First-principles data

* CaNi<sub>4</sub>In in F-43m: r2SCAN + spin-orbit coupling spin magnetization 0.10 T
* KNiRhS<sub>3</sub> in P2<sub>1</sub>/m: r2SCAN shifted to the HSE06 gap refractive index for 589 nm light polarised at an angle of 20° to the a-axis 2.68, refractive index at 589 nm for light polarized along b 4.04, principal refractive index at 589 nm (axis inclined 44° to c) 4.38
* Sc<sub>4</sub>MgZnGa<sub>2</sub> in R-3m: DFT (r2SCAN) zz component of the Mg electric-field-gradient tensor in its principal axis system -0.40 ×10²¹ V/m², η<sub>Q</sub>(Mg) 0.00, Mg quadrupolar coupling constant C<sub>Q</sub> (absolute value) 1.94 MHz, highest ν<sub>NQR</sub>(Mg) 0.581 MHz, zz component of the Zn electric-field-gradient tensor in its principal axis system 1.15 ×10²¹ V/m², η<sub>Q</sub>(Zn) 0.00
* Co<sub>2</sub>ScSnO<sub>6</sub> in R3: r2SCAN+U total magnetic moment per atom 0.3 μB per atom
* CuMg(SO<sub>4</sub>)<sub>2</sub> in P2<sub>1</sub>/c: r2SCAN shifted to the HSE06 gap refractive index at 589 nm normal to the bc plane 1.63, refractive index at 589 nm for light polarized along b 1.69, refractive index n<sub>c</sub> at 589 nm 1.73
* K3CoCl5 in I4/mcm: r2SCAN+U+rVV10 cell volume per atom 27 Å3/atom
* MgNb2Se4 in C2/m: DFT (r2SCAN) incompressibility 74 GPa
* C7H2Br2FN in P21/c: hybrid DFT (HSE06) calculated minimum direct energy gap 4.16 eV, calculated band gap including spin-orbit coupling 4.14 eV